Q: What does PBEsol on HSE06 geometries give for the V_O-V_Si associate in alpha-quartz silica (charge -1, spin 1/2, about C1 symmetry, nucleus: Si with 4 O at 1.60 to 1.65 Å, 3.74 Å from the atom with the most spin) (remark: the isotropic part lacks core polarization)?
A: The isotropic ²⁹Si hyperfine coupling a is 6.72 MHz and the axial ²⁹Si hyperfine coupling b (A∥ = a + 2b) is -3.32 MHz.

Task: estimate the DD-PBE0 on HSE06 geometries result for the F_i-O_i associate in diamond cubic silicon in Fd-3m (charge 0, spin 1/2, about Cs symmetry, nucleus: Si with 4 Si at 2.31 to 2.36 Å, 2.31 Å from the atom with the most spin, mean of 2 alike) (remark: this charge is never the stable one; the isotropic part lacks core polarization).
Answer: isotropic ²⁹Si hyperfine coupling a -39.4 MHz and axial ²⁹Si hyperfine coupling b (A∥ = a + 2b) -0.38 MHz

Task: estimate the DD-PBE0 on HSE06 geometries result for the Ge_Si-O_i associate in β-silicon nitride in P6_3/m (charge -1, spin 1/2, about C1 symmetry, nucleus: Si with 1 O at 1.76 Å and 4 N at 1.77 to 1.90 Å, 1.76 Å from the atom with the most spin) (remark: this charge is never the stable one; the isotropic part lacks core polarization).
Answer: isotropic ²⁹Si hyperfine coupling a 29.1 MHz and axial ²⁹Si hyperfine coupling b (A∥ = a + 2b) -0.57 MHz

Q: What does DD-PBE0 on HSE06 geometries give for Si_N in wurtzite gallium nitride (charge 0, spin 1/2, about C1 symmetry, nucleus: Si with 4 Ga at 2.22 to 2.31 Å, part of the defect and with the most spin) (remark: the isotropic part lacks core polarization)?
A: The isotropic ²⁹Si hyperfine coupling a is -3.44 MHz and the axial ²⁹Si hyperfine coupling b (A∥ = a + 2b) is -60.6 MHz.

Q: What does DD-PBE0 on HSE06 geometries give for the V_Si-H_i associate in 4H-silicon carbide (4H polytype, charge -2, spin 1/2, on the quasi-cubic site of Si, about C1 symmetry, nucleus: Si with 4 C at 1.83 to 1.90 Å, 1.83 Å from the atom with the most spin, the higher in isotropic coupling's size of 2 such) (remark: the isotropic part lacks core polarization)?
A: The isotropic ²⁹Si hyperfine coupling a is 29.4 MHz and the axial ²⁹Si hyperfine coupling b (A∥ = a + 2b) is 0.48 MHz.

Q: What does hybrid DFT (HSE06) give for Si_i in zincblende SiGe (an ordered alloy, charge -1, spin 1/2, about C1 symmetry, nucleus: Si with 1 Si at 2.37 Å and 3 Ge at 2.41 to 2.42 Å, 2.92 Å from the atom with the most spin) (remark: the state is in doubt; probably depends on the cell's size; the isotropic part lacks core polarization)?
A: The isotropic ²⁹Si hyperfine coupling a is -124 MHz and the axial ²⁹Si hyperfine coupling b (A∥ = a + 2b) is -2.79 MHz.

Q: What does r²SCAN on HSE06 geometries give for N on O's site in ZrSiO4 in I41/amd (charge 0, spin 1/2, about Cs symmetry, nucleus: Si with 3 O at 1.62 Å and 1 N at 1.71 Å, 1.71 Å from the atom with the most spin) (remark: the isotropic part lacks core polarization)?
A: The isotropic ²⁹Si hyperfine coupling a is 35.5 MHz and the axial ²⁹Si hyperfine coupling b (A∥ = a + 2b) is 0.93 MHz.

Q: What does PBEsol on HSE06 geometries give for the P_Si-H_i associate in disilicon dinitride oxide (Si2N2O) in Cmc2_1 (charge -1, spin 1/2, about C1 symmetry, nucleus: Si with 1 O at 1.64 Å and 3 N at 1.70 to 1.72 Å, 2.73 Å from the atom with the most spin) (remark: this charge is never the stable one; the isotropic part lacks core polarization)?
A: The isotropic ²⁹Si hyperfine coupling a is -21.7 MHz and the axial ²⁹Si hyperfine coupling b (A∥ = a + 2b) is -1.93 MHz.

Task: estimate the r²SCAN on HSE06 geometries result for the N_O-V_O associate in hafnon (hafnium silicate) (charge 0, spin 1/2, about Cs symmetry, nucleus: Si with 1 N at 1.63 Å and 2 O at 1.64 Å, with the most spin) (remark: this charge is never the stable one; the isotropic part lacks core polarization).
Answer: isotropic ²⁹Si hyperfine coupling a -314 MHz and axial ²⁹Si hyperfine coupling b (A∥ = a + 2b) -36.3 MHz